First-principles data

Within r2SCAN+rVV10, Ba2MgUSe5 [Cmc21, no. 36] is found to have a ΔE_hull of 22 meV per atom, a cohesive energy per atom of 4.80 eV/atom and a theoretical density of 5.80 g cm⁻³.
InBi2 [P21/m, no. 11] was studied in r2SCAN+rVV10, where its spectral reflectance R(λ) at 450 nm equals 64 %, its spectral reflectance R(λ) at 550 nm equals 67 %, its spectral reflectance R(λ) at 633 nm equals 67 % and its spectral reflectance R(λ) at 650 nm equals 66 %.
EuSnI4 [P2/m] was studied in r2SCAN+rVV10, where its principal EFG component V_zz at the Eu site equals -1.21 ×10²¹ V/m², its EFG asymmetry parameter η at the Eu site equals 0.87, its size of the Eu NMR quadrupolar coupling C_Q equals 26.5 MHz, its highest-frequency Eu NQR line equals 7.16 MHz, its principal EFG component V_zz at the Sn site equals 0.62 ×10²¹ V/m² and its EFG asymmetry parameter η at the Sn site equals 0.83.
C10H14FN5O5 [P21, no. 4] was studied in HSE06, where its computed direct band gap equals 4.85 eV and its bandgap calculated with spin–orbit coupling (SOC) equals 4.85 eV.
La4Zn2Ga [R-3m, no. 166] was studied in r²SCAN, where its density of states at the Fermi level equals 0.89 per eV per atom.
Sb2Se [P2/m, no. 10] was studied in r2SCAN+rVV10, where its Drude plasma frequency equals 6.91 eV, its rms electron group velocity at E_F equals 12.1 ×10⁵ m/s, its ρ·λ equals 12.9 ×10⁻¹⁶ Ω m², its smallest principal plasma frequency equals 6.28 eV, its maximum plasma frequency equals 7.21 eV and its resistivity–mean free path product along the best axis equals 11.8 ×10⁻¹⁶ Ω m².
Within r²SCAN, HfZr3C2Se2 [P3m1] is found to have a principal EFG component V_zz at the Hf site of 5.43 ×10²¹ V/m², an EFG asymmetry parameter η at the Hf site of 0.00, a size of the Hf NMR quadrupolar coupling C_Q of 443 MHz and a highest-frequency Hf NQR line of 94.9 MHz.
Within r²SCAN, Y3ONS2 [C2/m] is found to have an occupation n_4d per Y atom of 1.6, a VBM-referenced center of mass of the occupied Y 4d partial DOS of -2.82 eV, an occupation n_2p per O atom of 4.9, a VBM-referenced center of mass of the occupied O 2p partial DOS of -2.83 eV, an occupation n_2p per N atom of 4.1 and a VBM-referenced center of mass of the occupied N 2p partial DOS of -0.89 eV.
Within r²SCAN, Rb2K3NaF6 [C2/m, no. 12] is found to have a CBM effective mass of 0.53 m_0.
Bi4MnTe7 [C2/m, no. 12] was studied in r2SCAN+rVV10, where its d ln M/d ln V equals 0.09 and its bulk modulus (K) equals 31.8 GPa.
RbMgPuCl6 [P-31c, no. 163] was studied in r2SCAN+rVV10, where its V/N equals 31.2 Å³/atom.
RhIrZn2 [Fm-3m, no. 225] was studied in r²SCAN, where its reflection dip wavelength λ_dip equals 600 nm and its reflectance at the dip equals 43 %.